Relaxed structures from a DFT study of Hf on Si's site at the Lomer edge dislocation in Si (Fd-3m)

They can include metastable forms and reference structures, such as a clean host or a free molecule. Learned potentials proposed many of the starting structures, and made any amorphous part.

The defect in the dipole's cell (HfSi559), relaxed in r2SCAN:
560
Lattice="19.118 -19.3038 -1.9265 19.1181 19.3038 1.9234 0 0 15.3992" pbc="T T T"
Si 19.193 -17.246 -0.002
Si 21.211 -15.866 -0.002
Si 17.382 -15.841 -0.002
Si 15.885 -11.678 -0.003
Si 19.622 -11.739 -0.003
Si 23.465 -11.733 -0.003
Si 12.108 -11.567 -0.01
Si 25.447 -10.371 -0.003
Si 14.035 -10.299 -0.006
Si 17.777 -10.316 -0.003
Si 21.548 -10.346 -0.003
Si 8.275 -6.471 -0.002
Si 12.113 -6.477 -0.004
Si 15.83 -6.305 -0.002
Si 19.542 -6.182 -0.005
Si 23.405 -6.165 -0.002
Si 27.361 -6.042 -0.001
Si 31.284 -6.044 0
Si 10.196 -5.237 -0.002
Si 6.494 -5.019 -0.002
Si 13.898 -5.025 -0.002
Si 17.586 -4.81 -0.003
Si 21.412 -4.792 -0.006
Si 25.302 -4.743 0.001
Si 33.339 -4.736 -0.001
Si 29.327 -4.586 0.002
Si 9.011 -1.239 -0.001
Si 11.395 -1.241 -0.001
Si 5.411 -0.762 0
Si 14.999 -0.76 -0.002
Si 1.537 -0.705 0
Si 18.897 -0.685 -0.015
Si 35.898 -0.662 -0.003
Si 22.791 -0.634 0.012
Si 31.952 -0.542 -0.002
Si 26.777 -0.633 0.053
Si 24.758 0.701 0.147
Si 18.847 -18.59 1.924
Si 17.573 -14.483 1.923
Si 21.39 -14.495 1.923
Si 19.526 -13.106 1.923
Si 23.393 -13.136 1.922
Si 15.821 -12.989 1.924
Si 10.18 -9.033 1.91
Si 14.043 -9.013 1.92
Si 17.783 -8.978 1.921
Si 21.551 -8.954 1.922
Si 25.45 -8.937 1.923
Si 29.315 -8.931 1.923
Si 12.112 -7.76 1.916
Si 8.264 -7.745 1.924
Si 15.889 -7.622 1.921
Si 19.63 -7.555 1.919
Si 23.471 -7.57 1.922
Si 27.379 -7.489 1.924
Si 10.2 -3.991 1.923
Si 6.589 -3.718 1.924
Si 13.81 -3.725 1.924
Si 17.407 -3.445 1.917
Si 21.24 -3.42 1.918
Si 25.192 -3.348 1.928
Si 33.466 -3.338 1.923
Si 29.348 -3.146 1.943
Si 8.512 -2.475 1.923
Si 11.89 -2.476 1.924
Si 4.99 -2.096 1.925
Si 15.41 -2.099 1.923
Si 19.224 -2.036 1.916
Si 23.088 -2.005 1.934
Si 35.57 -2.016 1.922
Si 31.573 -1.895 1.926
Si 7.939 1.896 1.924
Si 12.455 1.895 1.924
Si 3.935 2.023 1.925
Si 16.459 2.025 1.923
Si 20.321 2.071 1.93
Si 34.512 2.102 1.921
Si 27.611 2.468 1.917
Si 30.994 2.482 1.922
Si 10.195 3.109 1.923
Si 6.042 3.343 1.924
Si 14.348 3.344 1.924
Si 18.295 3.446 1.924
Si 22.123 3.478 1.92
Si 25.694 3.726 1.912
Si 32.916 3.726 1.922
Si 29.298 3.988 1.917
Si 8.256 7.481 1.924
Si 12.13 7.483 1.925
Si 16.035 7.576 1.927
Si 19.853 7.608 1.95
Si 23.615 7.631 1.922
Si 27.345 7.699 1.889
Si 10.193 8.924 1.925
Si 14.055 8.935 1.925
Si 17.935 8.987 1.937
Si 21.723 8.993 1.924
Si 25.457 9.014 1.923
Si 29.28 8.979 1.906
Si 23.684 12.999 1.922
Si 16.112 13.143 1.926
Si 19.977 13.115 1.924
Si 18.113 14.503 1.924
Si 21.931 14.492 1.924
Si 27.127 -1.953 1.967
Si 24.112 2.092 1.964
Si 19.195 -17.246 3.848
Si 21.212 -15.865 3.848
Si 17.385 -15.839 3.848
Si 15.891 -11.675 3.849
Si 19.624 -11.738 3.848
Si 23.466 -11.734 3.847
Si 12.12 -11.558 3.849
Si 25.449 -10.373 3.847
Si 14.044 -10.292 3.849
Si 17.782 -10.313 3.848
Si 21.549 -10.345 3.847
Si 8.278 -6.47 3.849
Si 12.107 -6.488 3.848
Si 15.829 -6.306 3.845
Si 19.536 -6.187 3.844
Si 23.401 -6.171 3.849
Si 27.358 -6.044 3.85
Si 10.198 -5.236 3.849
Si 6.496 -5.02 3.849
Si 13.892 -5.033 3.848
Si 17.584 -4.808 3.843
Si 21.407 -4.801 3.844
Si 33.336 -4.733 3.849
Si 9.007 -1.242 3.849
Si 11.39 -1.244 3.849
Si 5.412 -0.763 3.85
Si 14.983 -0.765 3.848
Si 1.539 -0.705 3.85
Si 18.859 -0.704 3.848
Si 35.901 -0.662 3.847
Si 31.959 -0.541 3.849
Si 7.547 0.546 3.849
Si 12.847 0.545 3.849
Si 3.603 0.67 3.85
Si 16.79 0.669 3.848
Si 34.093 0.77 3.847
Si 28.121 1.247 3.846
Si 30.502 1.248 3.847
Si 10.195 4.57 3.849
Si 6.168 4.741 3.849
Si 14.222 4.741 3.849
Si 18.116 4.815 3.85
Si 21.93 4.83 3.848
Si 25.605 5.02 3.844
Si 33.011 5.027 3.847
Si 29.303 5.234 3.844
Si 8.232 6.033 3.849
Si 12.158 6.033 3.849
Si 16.112 6.17 3.849
Si 19.974 6.209 3.85
Si 23.685 6.319 3.847
Si 27.383 6.471 3.845
Si 31.223 6.471 3.845
Si 21.726 10.329 3.848
Si 25.46 10.298 3.847
Si 19.88 11.749 3.85
Si 23.617 11.687 3.847
Si 22.12 15.848 3.848
Si 18.293 15.874 3.849
Si 20.31 17.255 3.848
Si 31.287 -6.05 3.854
Si 25.294 -4.748 3.851
Si 29.331 -4.597 3.86
Si 22.73 -0.659 3.859
Si 26.68 -0.553 3.852
Si 20.666 0.717 3.85
Si 24.536 0.767 3.873
Si 14.061 10.369 3.851
Si 17.947 10.368 3.859
Si 16.031 11.748 3.855
Si 12.135 11.815 3.851
Si 18.847 -18.59 5.773
Si 17.573 -14.483 5.774
Si 21.39 -14.495 5.773
Si 19.526 -13.105 5.773
Si 23.393 -13.136 5.772
Si 15.821 -12.988 5.774
Si 10.18 -9.032 5.788
Si 14.046 -9.009 5.777
Si 17.783 -8.976 5.774
Si 21.549 -8.955 5.773
Si 25.45 -8.94 5.772
Si 29.315 -8.933 5.772
Si 12.113 -7.759 5.781
Si 8.265 -7.744 5.775
Si 15.892 -7.617 5.775
Si 19.63 -7.553 5.773
Si 23.471 -7.574 5.773
Si 27.378 -7.492 5.772
Si 10.197 -3.992 5.775
Si 6.587 -3.719 5.774
Si 13.806 -3.727 5.772
Si 17.394 -3.457 5.772
Si 21.221 -3.437 5.773
Si 25.173 -3.347 5.772
Si 33.464 -3.337 5.773
Si 29.324 -3.12 5.773
Si 8.51 -2.475 5.774
Si 11.886 -2.477 5.774
Si 4.989 -2.096 5.775
Si 15.403 -2.101 5.772
Si 19.205 -2.051 5.773
Si 23.066 -2.031 5.773
Si 35.569 -2.016 5.772
Si 27.069 -1.902 5.773
Si 31.569 -1.892 5.773
Si 7.939 1.896 5.774
Si 12.453 1.895 5.774
Si 3.936 2.023 5.774
Si 16.456 2.023 5.773
Si 20.312 2.065 5.773
Si 24.103 2.105 5.773
Si 34.516 2.104 5.772
Si 27.618 2.476 5.772
Si 30.997 2.481 5.773
Si 10.195 3.109 5.774
Si 6.043 3.343 5.774
Si 14.348 3.343 5.774
Si 18.293 3.443 5.773
Si 22.119 3.473 5.773
Si 25.699 3.725 5.773
Si 32.919 3.727 5.772
Si 29.305 3.993 5.773
Si 8.258 7.48 5.774
Si 12.133 7.48 5.774
Si 16.041 7.571 5.773
Si 19.879 7.574 5.774
Si 23.615 7.629 5.773
Si 27.375 7.745 5.773
Si 10.195 8.922 5.774
Si 14.061 8.931 5.773
Si 17.954 8.966 5.774
Si 21.726 8.992 5.773
Si 25.458 9.016 5.773
Si 29.305 9.009 5.773
Si 23.685 12.999 5.773
Si 19.979 13.117 5.774
Si 16.108 13.151 5.775
Si 18.114 14.504 5.774
Si 21.932 14.493 5.773
Si 19.193 -17.246 7.699
Si 21.211 -15.865 7.698
Si 17.382 -15.84 7.698
Si 15.886 -11.676 7.7
Si 19.621 -11.738 7.699
Si 23.465 -11.734 7.698
Si 12.109 -11.566 7.707
Si 25.447 -10.373 7.698
Si 14.036 -10.297 7.702
Si 17.778 -10.314 7.7
Si 21.547 -10.346 7.698
Si 8.275 -6.471 7.701
Si 12.113 -6.477 7.702
Si 15.831 -6.303 7.702
Si 19.538 -6.186 7.702
Si 23.402 -6.171 7.696
Si 31.288 -6.05 7.69
Si 27.358 -6.044 7.695
Si 10.196 -5.237 7.7
Si 6.494 -5.019 7.7
Si 13.897 -5.025 7.701
Si 17.586 -4.806 7.703
Si 21.407 -4.801 7.701
Si 25.295 -4.748 7.694
Si 33.339 -4.738 7.696
Si 29.332 -4.597 7.685
Si 9.007 -1.242 7.699
Si 11.39 -1.243 7.699
Si 5.412 -0.763 7.7
Si 14.983 -0.765 7.698
Si 1.539 -0.705 7.7
Si 18.859 -0.705 7.698
Si 22.73 -0.659 7.687
Si 35.901 -0.662 7.697
Si 26.681 -0.553 7.694
Si 31.959 -0.54 7.696
Si 7.547 0.546 7.699
Si 12.848 0.545 7.699
Si 3.603 0.67 7.699
Si 16.79 0.669 7.698
Si 20.665 0.717 7.695
Si 24.536 0.767 7.673
Si 34.093 0.77 7.696
Si 28.121 1.247 7.698
Si 30.502 1.249 7.699
Si 10.195 4.57 7.699
Si 6.168 4.741 7.699
Si 14.222 4.741 7.699
Si 18.116 4.815 7.697
Si 21.93 4.83 7.699
Si 25.605 5.021 7.702
Si 33.011 5.028 7.698
Si 29.303 5.234 7.701
Si 8.231 6.033 7.699
Si 12.158 6.033 7.699
Si 16.112 6.17 7.699
Si 19.974 6.209 7.697
Si 23.684 6.319 7.699
Si 27.383 6.471 7.701
Si 31.223 6.471 7.699
Si 21.727 10.329 7.698
Si 25.46 10.298 7.698
Si 14.065 10.363 7.698
Si 17.948 10.368 7.689
Si 16.032 11.747 7.694
Si 19.881 11.749 7.697
Si 23.617 11.687 7.698
Si 12.141 11.805 7.698
Si 22.12 15.848 7.698
Si 18.292 15.874 7.699
Si 20.31 17.255 7.698
Si 18.844 -18.591 9.623
Si 17.565 -14.484 9.624
Si 21.386 -14.495 9.623
Si 19.521 -13.107 9.623
Si 23.39 -13.136 9.623
Si 15.812 -12.99 9.624
Si 10.182 -9.026 9.629
Si 14.045 -9.009 9.625
Si 17.783 -8.977 9.626
Si 21.551 -8.954 9.623
Si 25.45 -8.937 9.622
Si 29.315 -8.931 9.622
Si 12.115 -7.756 9.626
Si 8.259 -7.747 9.626
Si 15.891 -7.62 9.625
Si 19.631 -7.555 9.626
Si 23.471 -7.57 9.623
Si 27.379 -7.489 9.621
Si 10.2 -3.99 9.625
Si 6.588 -3.717 9.625
Si 13.812 -3.72 9.625
Si 17.408 -3.443 9.63
Si 21.24 -3.42 9.628
Si 25.193 -3.348 9.617
Si 33.467 -3.34 9.621
Si 29.348 -3.146 9.602
Si 8.511 -2.474 9.625
Si 11.89 -2.475 9.625
Si 4.989 -2.096 9.625
Si 15.411 -2.096 9.624
Si 19.224 -2.035 9.631
Si 23.088 -2.006 9.611
Si 27.127 -1.953 9.578
Si 35.57 -2.017 9.621
Si 31.574 -1.896 9.618
Si 7.939 1.896 9.624
Si 12.455 1.895 9.624
Si 3.935 2.024 9.624
Si 16.459 2.025 9.623
Si 20.321 2.071 9.616
Si 24.113 2.092 9.582
Si 34.513 2.103 9.622
Si 27.611 2.468 9.628
Si 30.994 2.482 9.624
Si 10.195 3.109 9.624
Si 6.042 3.343 9.624
Si 14.348 3.344 9.624
Si 18.294 3.446 9.623
Si 22.123 3.478 9.627
Si 25.694 3.726 9.633
Si 32.916 3.727 9.623
Si 29.298 3.988 9.628
Si 8.256 7.48 9.624
Si 12.13 7.482 9.623
Si 16.036 7.575 9.622
Si 19.853 7.608 9.597
Si 23.616 7.631 9.624
Si 10.193 8.922 9.623
Si 14.057 8.932 9.624
Si 17.936 8.987 9.61
Si 21.724 8.993 9.622
Si 25.457 9.014 9.622
Si 29.28 8.98 9.639
Si 23.684 12.999 9.624
Si 16.112 13.143 9.622
Si 19.978 13.115 9.623
Si 18.114 14.503 9.623
Si 21.931 14.492 9.623
Si 27.345 7.7 9.656
Si 24.758 0.701 11.399
Si 19.183 -17.245 11.548
Si 21.205 -15.866 11.547
Si 17.368 -15.842 11.548
Si 15.886 -11.677 11.549
Si 19.622 -11.739 11.548
Si 23.465 -11.733 11.547
Si 12.113 -11.561 11.548
Si 25.447 -10.371 11.547
Si 14.039 -10.296 11.548
Si 17.778 -10.316 11.549
Si 21.548 -10.345 11.548
Si 8.275 -6.47 11.549
Si 12.113 -6.476 11.549
Si 15.83 -6.305 11.549
Si 23.405 -6.164 11.547
Si 27.361 -6.042 11.546
Si 31.284 -6.044 11.546
Si 10.196 -5.236 11.549
Si 6.493 -5.019 11.549
Si 13.898 -5.025 11.549
Si 17.586 -4.809 11.549
Si 25.302 -4.743 11.544
Si 33.339 -4.736 11.547
Si 29.328 -4.587 11.543
Si 9.011 -1.239 11.549
Si 11.395 -1.24 11.549
Si 5.411 -0.762 11.549
Si 15 -0.759 11.549
Si 1.537 -0.705 11.55
Si 35.898 -0.663 11.547
Si 22.792 -0.633 11.534
Si 26.778 -0.633 11.493
Si 31.953 -0.543 11.546
Si 7.547 0.546 11.549
Si 12.856 0.547 11.55
Si 3.602 0.67 11.549
Si 34.087 0.767 11.546
Si 30.499 1.249 11.548
Si 10.192 4.571 11.549
Si 6.165 4.741 11.549
Si 14.214 4.744 11.548
Si 18.104 4.826 11.541
Si 21.859 4.913 11.493
Si 32.998 5.027 11.548
Si 8.229 6.033 11.549
Si 12.152 6.035 11.548
Si 19.926 6.263 11.514
Si 23.682 6.31 11.542
Si 21.723 10.327 11.548
Si 14.06 10.369 11.547
Si 17.951 10.361 11.546
Si 16.034 11.743 11.548
Si 19.879 11.749 11.548
Si 23.614 11.685 11.548
Si 12.135 11.815 11.547
Si 22.119 15.848 11.548
Si 18.293 15.873 11.548
Si 20.31 17.255 11.548
Si 19.542 -6.182 11.551
Si 21.412 -4.792 11.551
Si 18.897 -0.684 11.562
Si 16.81 0.681 11.552
Si 20.706 0.76 11.559
Si 28.123 1.237 11.556
Si 25.528 4.897 11.638
Si 29.273 5.221 11.562
Si 16.1 6.175 11.55
Si 27.31 6.391 11.578
Si 31.2 6.458 11.555
Si 25.454 10.293 11.551
Si 18.844 -18.59 13.473
Si 17.565 -14.484 13.472
Si 21.387 -14.495 13.472
Si 19.521 -13.107 13.472
Si 23.39 -13.136 13.472
Si 15.811 -12.992 13.472
Si 10.182 -9.026 13.469
Si 14.045 -9.009 13.472
Si 17.783 -8.978 13.473
Si 21.552 -8.953 13.472
Si 25.451 -8.936 13.472
Si 29.315 -8.93 13.472
Si 12.115 -7.756 13.472
Si 8.259 -7.747 13.472
Si 15.891 -7.62 13.473
Si 19.631 -7.556 13.472
Si 23.473 -7.568 13.472
Si 27.38 -7.487 13.472
Si 10.2 -3.99 13.473
Si 6.589 -3.717 13.474
Si 13.813 -3.72 13.473
Si 17.405 -3.45 13.473
Si 21.242 -3.408 13.472
Si 25.196 -3.348 13.472
Si 33.465 -3.34 13.472
Si 29.337 -3.133 13.472
Si 8.513 -2.473 13.473
Si 11.89 -2.475 13.474
Si 4.989 -2.096 13.474
Si 15.414 -2.097 13.473
Si 19.22 -2.044 13.473
Si 23.105 -1.999 13.473
Si 35.569 -2.017 13.472
Si 27.104 -1.925 13.472
Si 31.571 -1.895 13.472
Hf 23.457 1.506 13.473
Si 7.936 1.897 13.474
Si 12.454 1.897 13.474
Si 3.93 2.024 13.474
Si 16.462 2.034 13.474
Si 34.491 2.104 13.471
Si 20.348 2.151 13.473
Si 27.48 2.438 13.472
Si 30.952 2.495 13.472
Si 10.193 3.109 13.474
Si 6.038 3.343 13.474
Si 14.344 3.349 13.474
Si 25.344 3.382 13.473
Si 18.289 3.467 13.474
Si 22.055 3.728 13.473
Si 32.888 3.726 13.471
Si 29.201 3.948 13.472
Si 8.256 7.481 13.474
Si 12.13 7.482 13.474
Si 16.034 7.578 13.474
Si 19.865 7.588 13.473
Si 23.603 7.618 13.473
Si 27.355 7.711 13.472
Si 10.194 8.924 13.474
Si 14.055 8.937 13.474
Si 17.945 8.975 13.474
Si 21.722 8.992 13.473
Si 25.449 9.003 13.473
Si 29.287 8.988 13.472
Si 23.683 12.998 13.473
Si 16.111 13.143 13.473
Si 19.977 13.115 13.473
Si 18.113 14.503 13.473
Si 21.93 14.492 13.473
Si 25.528 4.897 15.307
Si 7.547 0.546 15.399
Si 12.856 0.547 15.398
Si 3.602 0.67 15.399
Si 16.81 0.679 15.395
Si 20.706 0.759 15.387
Si 34.086 0.767 15.397
Si 28.123 1.238 15.387
Si 30.498 1.25 15.396
Si 10.192 4.571 15.398
Si 6.165 4.741 15.398
Si 14.214 4.744 15.4
Si 18.104 4.827 15.407
Si 32.998 5.026 15.395
Si 29.273 5.22 15.382
Si 8.229 6.034 15.398
Si 12.152 6.035 15.399
Si 16.1 6.176 15.398
Si 19.926 6.263 15.432
Si 23.681 6.31 15.403
Si 27.31 6.39 15.367
Si 31.2 6.458 15.389
Si 21.723 10.327 15.398
Si 25.454 10.293 15.394
Si 14.06 10.369 15.399
Si 17.951 10.362 15.401
Si 16.034 11.743 15.399
Si 19.879 11.749 15.399
Si 23.614 11.685 15.397
Si 12.135 11.816 15.399
Si 22.119 15.848 15.398
Si 18.292 15.873 15.398
Si 20.309 17.254 15.398
Si 21.859 4.913 15.453
